Simulation summary

| formula | system | functional | remark | result |
|---|---|---|---|---|
| organosilicate glass (SiCOH) with CH2 as a quarter of its bridges (modelled as Si32C16O48H32) | reaction Si-O + HCl → Si-Cl + H-O of one molecule with one Si-O bond, lowest found in a search over such bonds | r2SCAN+rVV10 | this method missed its lab check on reaction energies; the glass is a bond-switching model | energy of the product minus that of the free molecule plus the empty glass 0.07 eV |
| reaction Mo(acac)3(g) + 9 O2(g) → Mo(s) + 9 CO2(g) + 6 CO(g) + 21/2 H2(g) | acac: acetylacetonate | optB88-vdW//rev-vdW-DF2 | this method missed its lab check, putting depositions too far uphill | electronic energy of reaction -25.14 eV; ΔG at 200 °C with each gas at 1 bar -37.11 eV; ΔG at 300 °C with each gas at 1 bar -39.14 eV; ΔG at 400 °C with each gas at 1 bar -41.19 eV |
| a free-standing (-111) film of 5 cation layers cut from monoclinic (P21/c) Hf0.5Zr0.5O2 | Hf and Zr in alternate planes, at -1.5% biaxial strain, bare | r2SCAN+rVV10 | not checked against measurements | σ_xx of the identically strained bulk (x ∥ 6.62 Å in-plane lattice vector, tensile > 0) -6.38 GPa; σ_yy of the identically strained bulk (in-plane y ⊥ 6.62 Å lattice vector, tensile > 0) -7.45 GPa; absolute off-diagonal in-plane stress σ_xy of the equally strained bulk crystal (x ∥ 6.62 Å lattice vector) 0.89 GPa; in-plane surface stress τ in the direction of the 6.62 Å cell vector (positive in tension) 3.71 N/m; surface stress component perpendicular to the 6.62 Å axis (positive in tension) 2.40 N/m; absolute shear surface stress along the 6.62 Å lattice vector 0.12 N/m |
| Cu3Au-type TiPt3 | relaxed using the r2SCAN functional | HSE06 + Boltzmann transport with a constant mean free path | not checked against measurements | orbital MR (B ⊥ I, Bλ = 100 T nm, three-axis average) 1.3 %; orbital MR (B ⊥ I, Bλ = 1000 T nm, three-axis average) 65 %; orbital contribution to the longitudinal magnetoresistance at Bλ = 100 T nm, averaged over x, y and z 0.19 %; orbital contribution to the longitudinal magnetoresistance at Bλ = 1000 T nm, averaged over x, y and z 4.1 % |
| 4-layer stack of H-MoTe2 in AbA BcB AbA BcB stacking | stacking listed bottom to top, anions in uppercase | DFT-LDA | not checked against measurements | avg. ESP at layer 2 atoms minus avg. ESP at layer 1 atoms (bottom-up numbering) -48.7 mV; avg. ESP at layer 3 atoms minus avg. ESP at layer 2 atoms (bottom-up numbering) 58.7 mV; avg. ESP at layer 4 atoms minus avg. ESP at layer 3 atoms (bottom-up numbering) -75.4 mV |
| wurtzite-type ZnO with magnesium on 50% of the cation sites, filling adjoining basal planes sequentially | no applied stress or strain, modeled with a Zn24Mg24O48 cell | HSE06 on r2SCAN+rVV10 geometries | this method missed its lab check | calculated band gap E_g (counting any defect levels) 3.4 eV |
| the gas-phase dissociative electron attachment e⁻ + Ru(NMe2)3 → Ru(NMe2)2 + NMe2⁻ | - | PBE0-D3(BJ)//ωB97X-D3(BJ) | not checked against measurements | reaction threshold energy from thermochemistry at 0 K 2.59 eV |
| gas-phase reaction MoCpMe(CO)3 → MoMe(CO)3 + Cp | - | PBE0-D3(BJ) | not checked against measurements | bond dissociation enthalpy (BDE) at 298 K 398.1 kJ mol⁻¹; ΔS(298 K, 1 bar) for the reaction 224 J/(mol K) |
| amorphous VSi2 | melt-quenched | r2SCAN on PBEsol geometries | not fully relaxed; a learned potential made the glass | N(E_F) 0.54 states/(eV atom); energy above the P6222 crystal 0.380 eV/atom |
| the reaction Al(CH3CH(CH2)CH3)(acac)* → Al(CH3CH(CH2)CH3)* + acac* on Al-terminated θ-CuAl2(001) | acac: acetylacetonate | harmonic transition-state theory on r2SCAN+rVV10//rev-vdW-DF2 | the same calculation in rev-vdW-DF2 missed its lab check on barriers; the surface itself rearranges; DFT didn't follow the whole path | lg(k_rev/s⁻¹) at 300 °C, site-normalised, unit coverages 8.5 |
| monoclinic (P21/c) ZrO2 with Sr on 3.12% of the cation sites and compensating vacancies on 1.56% of the O sites | clamped to the polar phase's (111) plane at +2% biaxial strain, in its own lowest orientation, one quasi-random Zr31SrO63 cell | DFT-LDA | not checked against measurements | total energy difference with respect to the Pca2_1 ferroelectric film -7.5 meV per formula unit |
| initially pristine α-Al2O3(0001) after substitution of 2 Cl for each of 7.3 O atoms per nm² | removal of one surface atom as AlCl3(g), simulation cell with a 1.37 nm² cross-section parallel to the surface | HSE06//r2SCAN+rVV10 | not checked against measurements; a rebuilt layer, which a real surface needn't reach; an upper bound | lowest removal energy found among the sites, with any ligands supplied by the surface 0.70 eV |
| C2H3O2⁻ in water | singlet; ligand, in any protonation state: acetate | B3LYP-D4/C-PCM with no outer waters | - | highest ν_harm 3145 1/cm |
| amorphous-phase InGaZnO4 | In atom (bonded to 5 O; to 6 O without the defect; 2.47 Å from the defect) at an O vacancy (charge +2; the missing O was bonded to 1 In, 1 Ga and 1 Zn; nearest metals Ga at 2.3 Å, In at 2.5 Å, Zn at 2.7 Å, Ga at 2.7 Å and Ga at 3.2 Å) | r2SCAN meta-GGA | such values missed their lab check, which had only other elements; a learned potential made the glass | ¹¹⁵In C_Q -160 MHz; asymmetry η_Q of the quadrupole coupling tensor 0.84 |
| amorphous-phase Ga2O3 | Ga atom (bonded to 4 O; 3.40 Å from the defect) at interstitial H (charge +1; as a hydroxyl; nearest metals Ga at 2.5 Å, Ga at 2.6 Å, Ga at 2.9 Å, Ga at 3.0 Å and Ga at 3.3 Å) | LAK on r2SCAN geometries | such values missed their lab check; a learned potential made the glass | NQCC C_Q for Ga-71 18.6 MHz |
| elementary step Al(CH3)2Cl* + RuCl2(CO)3* → Al(CH3)2Cl2* + RuCl(CO)3* on Al-terminated RuAl(100) | - | RPBE//rev-vdW-DF2 | close to its periodic image, so may depend on the cell's size; no saddle, as the path falls straight to the products | activation energy along the proposed path, from separately adsorbed reactants 0.45 eV |
| acetone adsorbed on Ir(111), with a quarter layer of O in fcc hollows (2×2) | coverage 0.98 per nm², intact | vdW-DF2 | not checked against measurements | E_slab+ads − E_slab − E_ads,free -0.68 eV |
| gas-phase ion-pair formation e⁻ + TiCpF3 → TiCpF2⁺ + F⁻ + e⁻ | - | ωB97M-V//ωB97X-D3(BJ) | not checked against measurements | reaction threshold energy from thermochemistry at 0 K 9.67 eV |
| N_O defect in a-In-Zn-O (In/Zn = 5/1) | at an O site originally bonded to Zn at 2.04 Å, In at 2.27 Å, In at 2.32 Å, In at 2.43 Å, In at 2.53 Å, Fermi level at the conduction band minimum, against ½N2 and ½O2 | HISS | a learned potential made the glass; not checked against measurements, and a related check on crystals missed; a single hole may be bound too weakly; one site in one model | defect formation energy E^f[X^q] for q = 0 4.66 eV |
| a free-standing (001) film of 6 cation layers cut from antipolar orthorhombic (Pbca) HfO2 | indexed on a 10.0 × 5.2 × 5.0 Å cell, with 2 H2O taken up on each face per 52 Å² cell | PBEsol on r2SCAN+rVV10 geometries | the same calculation in r2SCAN+rVV10 missed its lab check | γ_surf (mean of both faces, relative to the crystal and free H2O at 0 K) 0.7 J m-2; E_ads per H2O on the clean slab (negative if exothermic) -1.701 eV |
| O vacancy with added Cl near the amorphous Al2O3/amorphous InGaZnO4 interface | at a depth of 0.4 Å in amorphous Al2O3 from interface 2 | HSE06 hybrid DFT | one site in one model; includes a wider rearrangement of the stack; an unsure charge correction; a lower structure may be missing; not checked against measurements | energy change on passivation, atoms exchanged with Cl2 molecules, Fermi level at midgap of amorphous InGaZnO4 (negative if exothermic) 1.11 eV; ΔE of the reaction defect + HCl → passivated defect + 1/2 H2 at E_F = midgap of amorphous InGaZnO4 (ΔE < 0 exothermic) 2.09 eV |
| amorphous In-Ga-Zn oxide (In:Ga:Zn = 5:1:6) | O atom (bonded to 2 In and 2 Zn at 1.95 to 2.24 Å), defect-free, quenched sample 2 | HSE06 on r2SCAN geometries | such values missed their lab check; a learned potential made the glass | ¹⁷O quadrupole coupling C_Q (eQV_zz/h) -2.59 MHz |
| amorphous oxide of In and Ga in the atomic ratio 1:1 | O atom (bonded to 1 In and 2 Ga at 1.82 to 2.10 Å), quenched, defect-free, sample ID 4 | HSE06 on r2SCAN geometries | such values missed their lab check; a learned potential made the glass | ¹⁷O quadrupole coupling C_Q (eQV_zz/h) 5.95 MHz |
| the gas-phase reaction InH2(vinyl) → InH + C2H4 | - | r2SCAN-D4//PBE0-D3(BJ) | not checked against measurements | reaction enthalpy at 298 K -5.6 kJ mol⁻¹ |
| the gas-phase dissociative electron attachment e⁻ + ZnCl(NC4H8) → ZnCl⁻ + NC4H8 | ligand: pyrrolidino | r2SCAN-D4//ωB97X-D3(BJ) | not checked against measurements | reaction threshold energy from thermochemistry at 0 K 0.52 eV |
| gas-phase dissociative electron attachment e⁻ + Te(SiMe3)2 → Te(SiMe3)⁻ + SiMe3 | - | B2GP-PLYP-D3(BJ)//ωB97X-D3(BJ) | not checked against measurements | reaction threshold energy from thermochemistry at 0 K 0.86 eV |
| diamond cubic Si | (Zn_Si–Cu_i) defect complex, charge 0, spin 1/2, about Cs symmetry, nucleus: Zn with 4 Si at 2.27 to 2.55 Å and 1 Cu at 2.32 Å, part of the defect, 2.55 Å from the atom with the most spin | PBEsol on HSE06 geometries | the isotropic part lacks core polarization | a_iso(⁶⁷Zn) -0.45 MHz; b(⁶⁷Zn) (hyperfine convention A∥ = a + 2b) 5.03 MHz |
| C3F3 → CF2 + C2F (gas phase) | parent molecule: trifluoropropargyl radical | ωB97M-V//ωB97X-D3(BJ) | not checked against measurements | bond cleavage energy at 0 K 3.92 eV |
| a 5-layer stack of WS2 in AbA BaB AbA BaB AbA stacking | sites lettered from the bottom, anions in capitals | r2SCAN+rVV10 | not checked against measurements | interlayer adhesion energy per interface 22.73 meV/Å²; potential step ΔV (upper minus lower vacuum) 0.0 mV; 2D electric polarization along the upward surface normal 0.000 pC/m |
| breaking of the Si-O bond in a cluster model of SiO2, Si(OH)3-OSi(OH)F2, on reaction with OH⁻ in the aqueous phase | 3 additional explicit water molecules, 1 M etchant, associative mechanism | r2SCAN-D4/SMD//B3LYP-D4 | this method missed its lab check | G_rel of the reactant complex (RC) at 25 °C, with the infinitely separated reactants set to zero -57.6 kJ mol⁻¹; ΔG(separated reactants → TS1) for Si-O formation with 2 H transfers at 25 °C 6.0 kJ mol⁻¹; Gibbs free energy of the intermediate (adduct) relative to the separated reactants at 25 °C -24.4 kJ mol⁻¹; Gibbs free energy of TS2 (Si–O bond cleavage) relative to the separated reactants at 25 °C -3.0 kJ mol⁻¹; Gibbs free energy of the product complex relative to the separated reactants at 25 °C -49.2 kJ mol⁻¹ |
| β-Si3N4 | Hf_Si defect, neutral defects, 1 × 10²⁰ cm⁻³, directionally averaged | HSE06 (partly with r2SCAN force constants) + T-matrix and Boltzmann transport | the same calculation in r2SCAN missed its lab check; this method makes the pure crystal's conductivity far too high | lattice thermal conductivity κ_L at 200 K 68.4 W/m·K; lattice thermal conductivity κ_L at 400 K 47.9 W/m·K; lattice thermal conductivity κ_L at 600 K 37.0 W/m·K |
| first intermediate in the aqueous cleavage of the Si-F bond of Si(OH)F2-F by water | 3 further explicit waters, in pure water, associative path; at this point: adduct | B3LYP-D4/C-PCM | - | r(Si–F_leaving) 1.691 angstrom |